Computed values

[PBEsol] Fe3CoMnNi [P4mm], cell parameters taken from Fe3CoPdNi: average nearest-neighbour interatomic distance = 2.480 Å, Mn-site bond length averaged over the 12 nearest neighbours = 2.574 Å
[PBEsol] Hg5S4Te [I-4m2], on the lattice of Cd5S4Te: average nearest-neighbour interatomic distance = 2.562 Å, Hg-site bond length averaged over the 4 nearest neighbours = 2.585 Å
[PBE] pyrite-type palladium diselenide, ε_biax = +1.6% in the (111) plane, all other strains zero: average nearest-neighbour interatomic distance = 2.508 Å, shortest Pd–neighbor distance in the first coordination shell = 2.646 Å, longest Pd bond length in the first coordination shell = 2.668 Å
[PBEsol] LuVO3 [Pm-3m], cell parameters taken from PrVO3: average nearest-neighbour interatomic distance = 2.058 Å, Lu-site bond length averaged over the 12 nearest neighbours = 2.688 Å
[PBEsol] TaWCo6 [P4/mmm], ε_biax = -3.6% in the (001) plane, all other strains zero: average nearest-neighbour interatomic distance = 2.432 Å, shortest Ta–neighbor distance in the first coordination shell = 2.432 Å, longest Ta bond length in the first coordination shell = 2.503 Å
[PBEsol] iron(II) iodide (FeI2), nanosheet, -1% uniaxial strain along the shortest lattice vector: average nearest-neighbour interatomic distance = 2.759 Å, separation of the outermost nuclei along the surface normal = 3.221 Å, shortest Fe–neighbor distance in the first coordination shell = 2.759 Å, longest Fe bond length in the first coordination shell = 2.770 Å, transverse in-plane strain ε_trans = 0.216 %
[PBEsol] In3Ga4As7 [R3m], cell parameters taken from In3Ga4P7: average nearest-neighbour interatomic distance = 2.407 Å, As-site bond length averaged over the 4 nearest neighbours = 2.441 Å
[PBE+D3(BJ)] YBiTe2 [P3m1], strained +5.4% in shear between [1-100] and [0001]: average nearest-neighbour interatomic distance = 3.022 Å, shortest Te–neighbor distance in the first coordination shell = 2.957 Å, longest Te bond length in the first coordination shell = 3.370 Å
[PBE] Y2TaAsO8 [Cm], on the lattice of Y2TaPO8: average nearest-neighbour interatomic distance = 1.927 Å, As-site bond length averaged over the 6 nearest neighbours = 1.845 Å
[PBE] Ba2AlPSe6 [P4/mmm], cell parameters taken from Ba2AlVSe6: average nearest-neighbour interatomic distance = 2.705 Å, P-site bond length averaged over the 6 nearest neighbours = 2.502 Å
[PBE] GaS, sheet, +1% uniaxial strain in its plane, at right angles to a shortest lattice vector: average nearest-neighbour interatomic distance = 2.373 Å, separation of the outermost nuclei along the surface normal = 4.657 Å, shortest Ga–neighbor distance in the first coordination shell = 2.373 Å, longest Ga bond length in the first coordination shell = 2.480 Å, transverse in-plane strain ε_trans = -0.243 %
[r2SCAN] TlGa3AlAs5 [R3m], cell parameters taken from TlGa3AlP5: average nearest-neighbour interatomic distance = 2.385 Å, As-site bond length averaged over the 4 nearest neighbours = 2.415 Å
[PBE] TaMo [Cmmm], ε_biax = +1.6% in the (001) plane, all other strains zero: average nearest-neighbour interatomic distance = 2.776 Å, shortest Mo–neighbor distance in the first coordination shell = 2.776 Å, longest Mo bond length in the first coordination shell = 2.885 Å
[PBEsol] LiSb2 [P2_1/m], cell parameters taken from MgSb2: average nearest-neighbour interatomic distance = 2.867 Å, Li-site bond length averaged over the 6 nearest neighbours = 3.001 Å
[PBE] bismuth scandate (BiScO3) [R3c], cell parameters taken from BiFeO3: average nearest-neighbour interatomic distance = 2.093 Å, Sc-site bond length averaged over the 6 nearest neighbours = 2.082 Å
[PBEsol] hafnium oxide (HfO2) [Pca2_1], uniaxial strain ∥ [100]: +2.4%, transverse dimensions constant: average nearest-neighbour interatomic distance = 2.062 Å, shortest O–neighbor distance in the first coordination shell = 2.034 Å, longest O bond length in the first coordination shell = 2.300 Å